Compound, Symmetry, Theory, Volume [Å³/atom]
Sn6TeSe, Pmm2, LDA, 27.3